| Formula | Space group | Functional | Result |
|---|---|---|---|
| Ti₃Ni₁₂Zn intermetallic | No. 123 | r2SCAN | μ0M 0.073 T; degree of spin polarisation at the Fermi energy -63 % |
| LiYUSe4 | Imma | r2SCAN+rVV10 | mean Bader basin volume V_Bader of Li 4.3 Å³; mean Bader basin volume V_Bader of Y 15.1 Å³; mean Bader basin volume V_Bader of U 20.9 Å³; mean Bader basin volume V_Bader of Se 39.3 Å³ |